Calculated properties

1. YZrIr (space group P31m), neutral N interstitial, 27-atom cell, from the pure elements: DFT-r2SCAN defect formation energy -2.5 eV
2. BaCa3Pd(10-10) surface (space group P6_3/mmc), film 7.0 angstroms in thickness: PET-MAD-S 1.6 (machine-learned potential) surface energy 0.4 J/m2